First-principles data

Crystal & Symmetry & Case & Method & Remark & Result \\
\hline
gaseous MoSF2 & - & name: difluorosulfidomolybdenum & r2SCAN-D4//ωB97X-D3(BJ) & the singlet is spin-contaminated, so the true gap may differ much & electronic energy of the singlet relative to the triplet 0.18 eV \\
amorphous multicomponent oxide with In, Ga and Zn cations in a mole ratio of 2:3:1 & - & In atom (neighbours O at 2.04, 2.16, 2.24, 2.28 and 2.39 Å; nearest metal Zn at 3.24 Å; 3.01 Å from the defect) at interstitial H (charge +1; as a hydroxyl; nearest metals Ga at 2.6 Å, In at 2.6 Å, Ga at 2.7 Å, In at 2.8 Å and In at 3.0 Å) & HSE06 ΔSCF on r2SCAN geometries & not checked against measurements; a learned potential made the glass; without the cell's charged background, about 0.2 eV higher per unit of positive charge & core-level In 3d binding-energy shift (relative to its element's mean in the defect-free film) 0.71 eV \\
single Co adatom on the Mo(110) surface whose outermost layer is one-quarter W & - & - & RPBE & the same calculation in r2SCAN+rVV10 missed its lab check on metal adatoms; functionals disagree on its spin; the added element's arrangement is assumed & adsorption energy from the free atom (negative if bound) -4.059 eV \\
SiI$_3$N(C(CH$_3$)(NCH$_3$))(CH$_3$)* → Me-amd* + SiI$_3$* on the Ni/Si-terminated NiSi(111) surface & - & Me-amd: N,N'-dimethylacetamidinate & optB88-vdW//rev-vdW-DF2 & the same calculation in rev-vdW-DF2 missed its lab check; a lower, chelated state may have been missed; a lower path, on which other bonds change too, may exist; only an estimate, as no saddle converged & activation barrier from the adsorbed reactant 0.76 eV \\
doubly H-occupied O vacancy in amorphous gallium zinc oxide (Ga/Zn = 1/2) & - & Fermi energy set to the CBM, with respect to ½O$_2$ and ½H$_2$ & HSE06 & a learned potential made the glass; not checked against measurements & standard deviation over sites of the formation energy (charge +2) 0.62 eV; standard deviation over sites of the formation energy (charge 0) 0.39 eV \\
interstitial S in the subsurface of Al/Ir-terminated IrAl(110) & - & S in its lowest-energy position at 2.15–4.3 Å depth, 2.0 atoms nm⁻² & rev-vdW-DF2 & this method missed its lab check on pure metals; a whole plane shifted sideways, so it may depend on the slab's size & absorption energy (S taken from gaseous H2S minus H2, negative if exothermic) 5.19 eV; energy relative to S on the surface 6.76 eV \\
bare tungsten(110) & - & Mo(CO)6 adsorbed, surface cell area 1.13 nm² & r2SCAN+rVV10 & the adsorbed molecule has a nearly broken bond & change in the cell's dipole moment on adsorption (positive if its positive end points outward) -0.14 e Å; change in work function on adsorption 0.21 eV; zero-point correction to the adsorption energy -0.10 eV; harmonic entropy of adsorption (250 °C, 1 bar) -229 J/(mol K) \\
Mo$_3$Al$_8$ & C2/m, no. 12 & off-stoichiometric, +0.2 at.% Mo, cell angle beta = 101 deg & PBEsol + dilute-defect thermodynamics & the same calculation in r2SCAN missed its lab check on diffusion in compounds; a lower path may exist & effective activation energy at 300 °C of diffusion by the Mo vacancy, formation plus migration (along a) 7.11 eV; effective activation energy at 300 °C of diffusion by the Al antisite-vacancy pair, formation plus migration (along a) 11.49 eV; effective activation energy at 300 °C of diffusion by the Mo antisite-vacancy pair, formation plus migration (along a) 2.84 eV; effective activation energy at 300 °C of diffusion by the divacancy, formation plus migration (along a) 7.52 eV; effective activation energy at 300 °C of diffusion by the Mo interstitial, formation plus migration (along a) 4.92 eV \\